{"formula": "TlTiOSe", "sg": "Pmm2", "xc": "DFT-PBEsol", "remark": "doubtful", "mean distance from the Tl site to its 2 nearest neighbours [Å]": 3.108}